CuRh₃H in P3̄m1, trigonal by r²SCAN => bulk modulus K 230 GPa
InNaTe₂ in R3̄m, rhombohedral by r2SCAN+rVV10 => enthalpy of formation -0.70 eV atom⁻¹
Gd10Lu3Sc3O24 in P-1 by r²SCAN => enthalpy of formation -3.77 eV atom⁻¹
Pd₂RhCa₃Sr₃ in P6̄2m, hexagonal by r²SCAN => bulk modulus K 37 GPa
CuTiGe in I4/mmm, tetragonal by r²SCAN => theoretical density 7.05 g/cm^3, energy above the convex hull of competing phases 11 meV per atom, crystal binding energy relative to isolated atoms 4.62 eV atom⁻¹, density of states at the Fermi energy 0.58 per eV per atom
Zr₅Mg₂NaN₄ in P3̄m1, trigonal by r²SCAN => bulk modulus K 88 GPa
HfAlLaCaO₆ in P2₁, monoclinic by r²SCAN => atomic volume 11.9 A^3/atom
PdTa₃ in P4/nmm, tetragonal by r²SCAN => atomic volume 17.2 A^3/atom
Ta₇Cu₃O₁₉ in P6₃/m, hexagonal, ISPIN = 1 by r²SCAN => enthalpy of formation -2.67 eV atom⁻¹
BiCa₁₆Si₇O₃₁F in Cm, monoclinic by PBE0 => net magnetic moment μ 0.00 μB/atom
AlVO₄ (aluminum vanadate) in Cmcm, orthorhombic by r²SCAN => net magnetic moment μ 0.00 μB/atom
HfSrN₂ in P4/nmm, tetragonal, start: r²SCAN, carriers: holes by G0W0 from r2SCAN => m_h* (G0W0, lightest direction) 0.45 m_0, G₀W₀ quasiparticle hole mass in the direction of largest mass 8.34 m_0, assured hole DOS mass m_dh from single-shot GW 0.89 m_0, G0W0 Fermi surface complexity factor for holes 1.6, assured hole Fermi-surface complexity factor N_v*K* at the G₀W₀ level 1.6
Ga₃Pt₄K in P4/mmm, tetragonal by r2SCAN+rVV10 => net magnetic moment μ 0.00 μB/atom
YGaSn2 in Cmcm, (010) surface by r²SCAN => surface energy γ 0.83 J/m^2
Ru₂Sc₃Si₃ in Cmcm, orthorhombic by r²SCAN => mean E_vac for a set of vacancies 2.66 eV
Hf₂Sc₄PbO₁₂ in P1̄, triclinic by r²SCAN => atomic volume 11.8 A^3/atom
Dy₂O₂Se in P3̄m1, trigonal by r²SCAN => enthalpy of formation -3.46 eV atom⁻¹
hexagonal lanthanum oxide by a fit to the RPA's screening (on r2SCAN's bands) => range-separation parameter μ 1.41 Å⁻¹
NbCs₃TeS₃ in P1, triclinic, ISPIN = 1 by r2SCAN+rVV10 => theoretical density 3.90 g/cm^3, crystal binding energy relative to isolated atoms 3.99 eV atom⁻¹
Ca24Mg7PtO32 in Fmmm by PBE0 => calculated electronic band gap 3.84 eV
Ti₃Hf₃C₂N₃ in Cm, monoclinic by r²SCAN => modulus of rigidity 152 GPa, tensile modulus 371 GPa
(001) La₂SbN surface in P4/nmm, tetragonal by r2SCAN+rVV10 => E_vac − E_F 3.65 eV
Sn₂Rb₆O₃Br₄ in P3̄m1, trigonal by HSE => calculated minimum direct energy gap 3.43 eV, calculated electronic band gap E_g with SOC included 3.39 eV
Ni₂Mg₃ in P4₁32, cubic by r²SCAN => calculated electronic band gap 0.00 eV